First-principles data

r²SCAN gives neutral Mn_Fe in Mn3Fe3Ge2 (space group P-6m2) (24-atom supercell, elemental reference states) a defect formation energy of -0.16 eV.